zinc blende CdSe(110) surface, 6.6-Å-thick slab by HSEsol → calculated band gap 2.3 eV [observed: bulk CdSe (zincblende, F-43m): band gap = 1.7 eV (300 K)]